Calculated properties

| Formula | Space group | Method | Remark | Result |
|---|---|---|---|---|
| RuTaO4 | Cmmm | r²SCAN | the magnetic order is undecided | highest magnetic moment on any atom 0.67 μ_B; saturation magnetic polarisation Js 0.18 T; absolute value of the spin polarization at EF 80 %; energy change from FM to the most stable non-FM ordering 1 meV per magnetic atom |
| V7W2Mo2 | C2/m | r²SCAN | - | highest magnetic moment on any atom 0.82 μ_B; saturation magnetic polarisation Js 0.12 T; absolute value of the spin polarization at EF 25 %; energy change from FM to the most stable non-FM ordering 10 meV per magnetic atom |
| Mn6Co5Ge | Cmmm | r²SCAN | - | highest magnetic moment on any atom 3.23 μ_B; saturation magnetic polarisation Js 2.13 T; absolute value of the spin polarization at EF 12 %; energy change from FM to the most stable non-FM ordering 75 meV per magnetic atom |
| CdCrO(AsO4) | C2/c | r2SCAN+U | - | highest magnetic moment on any atom 2.33 μ_B; saturation magnetic polarisation Js 0.00 T; energy change from FM to the most stable non-FM ordering -25 meV per magnetic atom |
| Cr4Al3 | I4/mmm | r²SCAN | - | highest magnetic moment on any atom 3.31 μ_B; saturation magnetic polarisation Js 0.00 T; absolute value of the spin polarization at EF 0.00 %; energy change from FM to the most stable non-FM ordering -164 meV per magnetic atom |
| Ti3Pd2 | I4/mmm | r²SCAN | - | highest magnetic moment on any atom 0.75 μ_B; saturation magnetic polarisation Js 0.00 T; absolute value of the spin polarization at EF 0.00 %; energy change from FM to the most stable non-FM ordering -6 meV per magnetic atom |
| Rb6Li2MnW6O24·12H2O | R-3m | r2SCAN+U+rVV10 | the magnetic order is undecided | highest magnetic moment on any atom 2.70 μ_B; saturation magnetic polarisation Js 0.04 T; energy change from FM to the most stable non-FM ordering 0.0 meV per magnetic atom |
| Li2Ni3F8 | P4332 | r2SCAN+U | the magnetic order is undecided | highest magnetic moment on any atom 1.74 μ_B; saturation magnetic polarisation Js 0.48 T; energy change from FM to the most stable non-FM ordering 0.0 meV per magnetic atom |
| Cu6CdO8 | Fm-3m | r²SCAN | the magnetic order is undecided | highest magnetic moment on any atom 0.45 μ_B; saturation magnetic polarisation Js 0.11 T; absolute value of the spin polarization at EF 28 %; energy change from FM to the most stable non-FM ordering -8 meV per magnetic atom |
| LuMnPb2 | Pbam | r²SCAN | - | highest magnetic moment on any atom 4.03 μ_B; saturation magnetic polarisation Js 0.45 T; absolute value of the spin polarization at EF 12 %; energy change from FM to the most stable non-FM ordering 19.6 meV per magnetic atom |
| Cr4Al | I4/m | r²SCAN | - | highest magnetic moment on any atom 2.47 μ_B; saturation magnetic polarisation Js 0.00 T; energy change from FM to the most stable non-FM ordering -303 meV per magnetic atom |
| Ga4V2O9 | P-3c1 | r2SCAN+U | - | highest magnetic moment on any atom 1.53 μ_B; saturation magnetic polarisation Js 0.00 T; energy change from FM to the most stable non-FM ordering -2.8 meV per magnetic atom |
| Co2GaAl | P4/mmm | r²SCAN | - | highest magnetic moment on any atom 0.65 μ_B; saturation magnetic polarisation Js 0.00 T; absolute value of the spin polarization at EF 0.00 %; energy change from FM to the most stable non-FM ordering -35 meV per magnetic atom |
| Fe4Co5 | I4/mmm | r²SCAN | - | highest magnetic moment on any atom 2.96 μ_B; saturation magnetic polarisation Js 2.36 T; absolute value of the spin polarization at EF 58 %; energy change from FM to the most stable non-FM ordering 225 meV per magnetic atom |
| KCaCuMg2V3O12 | C2/c | r2SCAN+U | the magnetic order is undecided | highest magnetic moment on any atom 0.65 μ_B; saturation magnetic polarisation Js 0.00 T; energy change from FM to the most stable non-FM ordering -0.5 meV per magnetic atom |
| CoAuSe4 | P2/m | r²SCAN | - | highest magnetic moment on any atom 1.48 μ_B; saturation magnetic polarisation Js 0.00 T; absolute value of the spin polarization at EF 0.00 % |